Computed values

r2SCAN run on monoclinic Ba2CaMgZn2Se6 (C2/m) (remark: doubtful: the cell and its end members may not have kept one structure) finished: mixing enthalpy with respect to Cmcm BaCaZnSe3 and Cmcm BaMgZnSe3 = -0.318 meV per atom